Calculated properties

r2SCAN run on Be2GaPN4 (space group I-4, no. 82) finished: magnetic moment = 0.0 μB/atom